First-principles data

melt-quenched amorphous Se₇₉Sb₂₁ was studied in r2SCAN+rVV10, where its clamped-ion relative permittivity equals 8.63 and its relative permittivity ε_r (static) equals 14.5. amorphous Sb11Se89 was studied in r2SCAN+rVV10, where its clamped-ion relative permittivity equals 7.69 and its relative permittivity ε_r (static) equals 10.1. Within r2SCAN+rVV10, melt-quenched amorphous S₃₈Se₃₃Sb₂₉ is found to have a clamped-ion relative permittivity of 7.68 and a relative permittivity ε_r (static) of 16.5. Within r2SCAN+rVV10, melt-quenched amorphous Se₆₅Sb₃₅ is found to have a clamped-ion relative permittivity of 9.89 and a relative permittivity ε_r (static) of 23.0.